r2SCAN meta-GGA predicts that a Ga atom (neighbours O at 1.84, 1.84, 1.86 and 1.88 Å; nearest metal Ga at 2.98 Å; 2.39 Å from the defect) at interstitial H (charge +1; as a hydroxyl; nearest metals Ga at 2.4 Å, Zn at 2.5 Å, Zn at 2.7 Å, Zn at 2.8 Å and Ga at 2.9 Å) in InGaZnO4 with an amorphous structure (remark: such values missed their lab check; a learned potential made the glass; includes a lasting rearrangement of the glass) has a ⁷¹Ga quadrupole coupling C_Q (eQV_zz/h) of 13.8 MHz and an electric-field-gradient (EFG) asymmetry η of 0.59.